Simulation summary

| Formula | Symmetry | Theory | Net magnetic moment [μB per atom] |
|---|---|---|---|
| Si8BC6N | P-42m | r²SCAN | 0.00 |